Simulation summary

ScAsO₃ [R3m], neutral interstitial Ne atom (Neᵢ), 35 atoms per supercell by r2SCAN -> largest atomic shift in the host crystal 0.104 angstrom
Pt₃Ag [P6̄m2], neutral interstitial C atom (Cᵢ), 36 atoms per supercell by r2SCAN -> largest atomic shift in the host crystal 0.091 angstrom
Cd₃Zn₂S₅ [Imm2], neutral interstitial Cd (Cdᵢ), 30 atoms per supercell by r2SCAN -> largest atomic shift in the host crystal 0.275 angstrom
Y₅SnTe₄ [I4/m], neutral interstitial H atom (Hᵢ), 30 atoms per supercell by r2SCAN -> largest atomic shift in the host crystal 0.284 angstrom